First-principles data

| Crystal | Symmetry | Case | Theory | Result |
|---|---|---|---|---|
| DyTi2Co2 | I4/mmm | -1.5% uniaxial strain along [100] | PBEsol+U+SOC | DOS within ~0.2 eV of EF 0.853 states/eV per atom; highest spin moment of any atom 4.938 μ_B; largest orbital moment magnitude on any atom 2.836 μ_B |
| NbCr7 | I4/mmm | - | r2SCAN+rVV10 | DOS within ~0.2 eV of EF 0.592 states/eV per atom |
| BaTiMnBi2O | Pmmm | - | AM05+U | DOS within ~0.2 eV of EF 0.394 states/eV per atom; electron spin polarization in an energy window around EF 36.51 %; highest spin moment of any atom 4.309 μ_B |
| NiAsS4 | C2/m, #12 | - | DFT (LDA) | DOS within ~0.2 eV of EF 0.562 states/eV per atom; GH 21.72 GPa; aggregate Young's modulus Y (VRH) 57.08 GPa; Poisson's ratio from the Hill-averaged bulk and shear moduli 0.314 |